RuO4 adsorbed on a full inhibitor layer of butanoic acid (bound by nPrCOOH + OH* → C4H7O2* + H2O; 0.7 per nm²) on methylated amorphous SiO2 (a model of SiOCH), with 2.8 Si-CH3 and 1.4 OH per nm² (1.45 nm² cell, gas at 10 Pa) was studied in transition-state theory on HSE06-D3(BJ)//r²SCAN+rVV10 (remark: not checked against measurements; one patch of a glass that a learned potential made; the slab may have a lower form; with estimated vibrations), where its lg θ_eq for molecular adsorption at 250 °C, with no reactions considered equals -7.7.
Within transition-state theory on ωB97M-V//r²SCAN+rVV10, tricarbonyl(cycloheptatriene)molybdenum adsorbed on amorphous Si3N4 with 4.3 NH2 and 4.3 NH per nm² (1.16 nm² cell, gas at 10 Pa) (remark: not checked against measurements; one patch of a glass that a learned potential made; the slab has a lower form) is found to have a lg θ_eq for molecular adsorption at 250 °C, with no reactions considered of -5.4.
Within transition-state theory on optB88-vdW//r²SCAN+rVV10, tetraisopropoxohafnium adsorbed on clean Cu(111) (10 Pa gas pressure, 1.48 nm² cell) (remark: not checked against measurements) is found to have a lg θ_eq for molecular adsorption at 250 °C, with no reactions considered of -0.2.
Within transition-state theory on optB88-vdW//r²SCAN+rVV10, Mo(CO)6 adsorbed on a full inhibitor layer of 1-octanethiol (bound by OctSH → C8H17S* + ½ H2; 5.9 per nm²) on clean Mo(110) (10 Pa gas pressure, 1.54 nm² cell) (remark: not checked against measurements; with estimated vibrations) is found to have a lg θ_eq for molecular adsorption at 250 °C, with no reactions considered of -8.6.
Within transition-state theory on rev-vdW-DF2//r²SCAN+rVV10, RuO4 adsorbed on a full inhibitor layer of ethanol (bound by EtOH → C2H5O* + ½ H2; 6.7 per nm²), less one molecule per cell, on TiN(100) (clean surface) (10 Pa gas pressure, 1.78 nm² cell) (remark: not checked against measurements; with estimated vibrations) is found to have a lg θ_eq for molecular adsorption at 250 °C, with no reactions considered of 0.0.
Within transition-state theory on rev-vdW-DF2//r²SCAN+rVV10, tetrakis(tert-butoxo)hafnium adsorbed on a full inhibitor layer of butanethiol (bound by BuSH → C4H9S* + ½ H2; 5.7 per nm²) on bare Ru(0001) (1.57 nm² cell, gas at 10 Pa) (remark: not checked against measurements; with estimated vibrations) is found to have a lg θ_eq for molecular adsorption at 250 °C, with no reactions considered of -11.6.
HfI4 adsorbed on a full inhibitor layer of acetylacetone (enol) (bound by Hacac → C5H7O2* + ½ H2; 2.7 per nm²), less one molecule per cell, on bare W(110) (1.48 nm² cell, gas at 10 Pa) was studied in transition-state theory on optB88-vdW//r²SCAN+rVV10 (remark: not checked against measurements; with estimated vibrations), where its lg θ_eq for molecular adsorption at 250 °C, with no reactions considered equals 0.0.
Within transition-state theory on optB88-vdW//r²SCAN+rVV10, butyltrihydroxysilane adsorbed on amorphous HfO2 with 6.7 OH/nm² (10 Pa gas pressure, 1.19 nm² cell) (remark: not checked against measurements; one patch of a glass that a learned potential made) is found to have a lg θ_eq for molecular adsorption at 250 °C, with no reactions considered of 0.0.
Within transition-state theory on HSE06-D3(BJ)//r²SCAN+rVV10, H2 adsorbed on a full inhibitor layer of isopropanol (bound by iPrOH + OH* → C3H7O* + H2O; 3.6 per nm²) on amorphous Al2O3 with 7.2 OH/nm² (10 Pa gas pressure, 1.11 nm² cell) (remark: r2SCAN+rVV10 missed its lab check on layers' densities and losses; one patch of a glass that a learned potential made; the slab has a lower form) is found to have a lg θ_eq for molecular adsorption at 250 °C, with no reactions considered of -8.8.
MoO2Cl2 adsorbed on a full inhibitor layer of bis(dimethylamino)dimethylsilane (bound by SiMe2(NMe2)2 + H* → SiC4H12N* + C2H7N; 3.1 per nm²), less one molecule per cell, on amorphous Ta2O5 with 4.7 OH/nm² (10 Pa gas pressure, 1.27 nm² cell) was studied in transition-state theory on r²SCAN+rVV10 (remark: not checked against measurements; a better pose may have been missed; one patch of a glass that a learned potential made; the slab has a lower form; with estimated vibrations), where its lg θ_eq for molecular adsorption at 400 °C, with no reactions considered equals -9.9.